First-principles data

rutile GeO2 (space group P42/mnm), Ga on Ge's site next to Ga on Ge's site, in its lowest form at each charge; r2SCAN (remark: the pair may not be bound; not checked against measurements); charge-state -2 relaxation volume, Fermi level pinned to the valence band edge: 7.0 Å³; Ω_rel for q = -2 with EF at the conduction-band minimum: -9.5 Å³; dE_f/dε_∥ ((001) biaxial strain, tension positive, charge state -2, EF = E_VBM): -125 meV/%; formation energy change per unit tensile strain under [100] uniaxial stress, q = -2, EF at the valence band maximum: -33 meV/%
SnF₄ (001), reaction Sn* + 4 F* + CH3CN(g) → Sn vacancy + SnF4(CH3CN)(g) at a top Sn atom (originally bonded to 6 F), A = 1.65 nm² per surface cell; r2SCAN+rVV10 (remark: not checked against measurements); overall ΔE per removed atom: 3.69 eV
cubic Ge (germanium) (space group Fd3̄m), substitutional Ag on the Ge site at the 30° Shockley partial dislocation, Burgers vector 1/6⟨112⟩, line along ⟨110⟩, glide plane (111), core structure: glide set, with its core atoms paired along the line, one defect per 16.1 Å of line; r2SCAN (remark: not checked against measurements); (+1/0) transition level above the bulk valence band maximum for the defect in bulk material: 0.04 eV; (0/-1) transition level above the bulk valence band maximum for the defect in bulk material: 0.13 eV
surface reaction HCHO_ads → CH₂_ads + O_ads on Ir(111) with 7.8 × 10¹⁴ cm⁻² of preadsorbed CO, lateral cell area: 1.03 nm²; harmonic transition-state theory on RPBE//rev-vdW-DF2 (remark: the layer rearranges into a higher form than its reference, and a lower one may exist); log10 of the backward rate constant in site⁻¹ s⁻¹ at 300 °C and unit coverages: 5.0; log10(reaction probability per collision from the gas) at 300 °C, site blocking by the layer ignored: -18.8